Compound  Case  Method  Remark  Result
a-HfO2 (6.7 OH/nm²)  inhibitor layer of butylsilane (bound by SiH3(nBu) + H* → SiC4H11* + H2), 1.19 nm² of surface per supercell  ωB97M-V//r2SCAN+rVV10  r2SCAN+rVV10 missed its lab check on layers' densities and losses; one patch of a glass that a learned potential made; this layer may not form  saturation density of molecules, until sites are exhausted or further molecules bind over 0.6 eV more weakly than the first 4.2 molecules per nm²
clean (110) facet of W  inhibitor layer of 1,2-ethanedithiol (bound by ethanedithiol → C2H5S2* + ½ H2), 1.48 nm² of surface per supercell  rev-vdW-DF2//r2SCAN+rVV10  r2SCAN+rVV10 missed its lab check on layers' densities and losses; a denser layer of further products may form  saturation density of molecules, until sites are exhausted or further molecules bind over 2.0 eV more weakly than the first 3.4 molecules per nm²
clean (111) facet of Cu  inhibitor layer of CF3C2H4SH (bound by CF3C2H4SH → C3H4SF3* + ½ H2), 1.48 nm² of surface per supercell  RPBE//r2SCAN+rVV10  r2SCAN+rVV10 missed its lab check on layers' densities and losses  saturation density of molecules, until sites are exhausted or further molecules bind over 0.9 eV more weakly than the first 4.7 molecules per nm²
clean (111) facet of Rh  inhibitor layer of (dimethylamino)trimethylsilane (bound by SiMe3(NMe2) → SiC5H14N* + ½ H2), 0.99 nm² of surface per supercell  r2SCAN+rVV10  this method missed its lab check on layers' densities and losses  saturation density of molecules, until sites are exhausted or further molecules bind over 1.0 eV more weakly than the first 2.0 molecules per nm²
clean (110) facet of Mo  inhibitor layer of pinacolborane (bound by HBpin → BC6H12O2* + ½ H2), 1.54 nm² of surface per supercell  r2SCAN+rVV10  this method missed its lab check on layers' densities and losses  saturation density of molecules, until sites are exhausted or further molecules bind over 1.5 eV more weakly than the first 2.6 molecules per nm²
clean (0001) facet of Ru  inhibitor layer of benzenethiol (bound by PhSH → C6H5S* + ½ H2), 1.57 nm² of surface per supercell  r2SCAN+rVV10  this method missed its lab check on layers' densities and losses  saturation density of molecules, until sites are exhausted or further molecules bind over 2.0 eV more weakly than the first 1.9 molecules per nm²
clean (100) surface of TiN  inhibitor layer of (dimethylamino)dimethyl(3,3,3-trifluoropropyl)silane (bound by SiMe2(C2H4CF3)(NMe2) → SiC7H15NF3* + ½ H2), 1.78 nm² of surface per supercell  optB88-vdW//r2SCAN+rVV10  r2SCAN+rVV10 missed its lab check on layers' densities and losses; this layer may not form  saturation density of molecules, until sites are exhausted or further molecules bind over 0.5 eV more weakly than the first 1.7 molecules per nm²